amorphous In-Ga-Zn oxide (In:Ga:Zn = 1:3:6), 7 In atoms, defect-free, quenched sample 5; r²SCAN (remark: not checked against measurements; a learned potential made the glass); initial-state σ(ΔE_B) of In 1s across atoms 0.28 eV; most negative deviation of the initial-state indium 1s binding energy from its mean -0.44 eV; max. initial-state In 1s BE shift (vs. the mean of these In atoms) 0.45 eV